zinc-blende CdS, self-trapped hole (STH)
functional: r2SCAN meta-GGA
remark: no self-trapped carrier was found
energy gain upon self-trapping: 0.00 eV

monoclinic strontium gallium oxide SrGa<sub>2</sub>O<sub>4</sub> (P2<sub>1</sub>/c), magnesium substitutional on gallium (MgGa), site multiplicity 4, Wyckoff letter e, coordinates 0.4 0.63 0.59
functional: r2SCAN with HSE06 band edges
FWHM at 300 K of the luminescence from electron capture by a centre of charge 0: 0.75 eV

bulk 2H-MoS<sub>2</sub>, silver hopping between interstitial positions, q=+1
functional: RPA+ on HSE06's orbitals
remark: The program warned of gap_may_close; this method missed its lab check
migration energy within the (0 0 1) plane: 0.47 eV

tetragonal zirconium titanium nitride ZrTiN<sub>2</sub> (P4/mmm), dilute Si dopant
functional: r2SCAN meta-GGA
remark: it replaces Zr
solution energy at the solubility limit: 2.42 eV
solute-induced volume change: -9.4 Å³ per solute atom

cubic copper tin tungsten selenide Cu<sub>6</sub>SnWSe<sub>8</sub> (F-43m), fluorine substitutional on selenium (FSe), Wyck. 16e, frac. coords 0.38 0.38 0.38, defect's lowest-energy growth limit
functional: r2SCAN with HSE06 band edges
E<sub>form</sub> (E<sub>F</sub> at midgap): 1.04 eV

β-Ga2O3 (C2/m), C on O's site next to interstitial Ga
functional: HSE06 hybrid DFT
remark: C_O–Ga_i(+7) may not be converged
complex binding energy (> 0 is attractive) for (C<sub>O</sub>-Ga<sub>i</sub>) (q = +7) from C<sub>O</sub> (q = +4) + Ga<sub>i</sub> (q = +3): -2.47 eV

tetragonal CuLaOS (P4/nmm), missing lanthanum atom (VLa), growth conditions most conducive to defect formation
functional: r2SCAN with HSE06 band edges
remark: further charges may be stable
E<sub>f</sub>(q = -3, E<sub>F</sub> = E<sub>VBM</sub>): 5.33 eV

rutile TiO2 (P42/mnm), F on O's site
functional: HSE06 hybrid DFT
remark: sensitive to the host's soft mode
total magnetization for charge state q = +1: 0 Bohr magnetons
total magnetization for charge state q = 0: 1 Bohr magnetons